Calculated properties

- Zn$_{0.114}$Cd$_{0.886}$Se (P6$_{3}$mc), randomly mixed alloy: r²SCAN+rVV10 mixing energy per atom (ΔE$_{mix}$) 4.0 meV atom⁻¹, regular-solution coefficient of the mixing energy 0.080 eV per shared site, theoretical density 5.59 g/cm^3, relative volume of mixing ΔV$_{mix}$/V$_{Vegard}$ -0.1 %
- chalcopyrite CuGaTe2 (I-42d), Te vacancy: r²SCAN+rVV10 with HSE06 band edges (remark: further charges may be stable) no. of unpaired e⁻ (charge +2) 0.00, no. of unpaired e⁻ (charge 0) 0.00, no. of unpaired e⁻ (charge -1) 1, no. of unpaired e⁻ (charge -2) 0.00